{"compound": "alpha-quartz O₂Si", "space_group": "P3₂21, no. 154", "system": "substitutional Ge on the Si site (Ge_Si), 1 in 9", "method": "PBE+D3(BJ)", "remark": "doubtful: it includes the strain energy of another functional's geometry", "substitutional energy [eV]": 3.68}
{"compound": "W-Os-Al compound WOs₂Al", "space_group": "Fm-3m, no. 225", "system": "substitutional Si on the Al site (Si_Al), 1 in 8", "method": "PET-MAD-S 1.6 (machine-learned potential)", "substitutional energy [eV]": 1.24}